Computed values

| Compound | System | Theory | Remark | Conduction band velocity normalized to the undoped band's at the level one electron per dopant would reach (corrected for the dopant array's band folding) | Conduction-band unfolding weight at the nominal Fermi energy for one electron per impurity [%] | Site-projected CB weight on S (at the filling level for 1 electron/dopant) [%] | Projected weight of the undoped conduction band on the atom to be replaced, at the level one electron per dopant would reach [%] |
|---|---|---|---|---|---|---|---|
| SnO2 (P42/mnm) with S on 1.04% of the O sites (5.7×10²⁰ cm⁻³) | periodic array of neutral dopants, at the undoped r2SCAN lattice, site symmetry m, no spin-orbit coupling | DFT-r2SCAN | not checked against measurements; another form is close in energy, and other methods may prefer it | 0.99 | 98 | 0.8 | 0.5 |